crystal & space group & system & functional & density of states within about 0.4 eV of the Fermi level [states/eV per atom] \\
\hline
TiS & R-3m & on the lattice of MnS & r2SCAN+rVV10 & 1.051 \\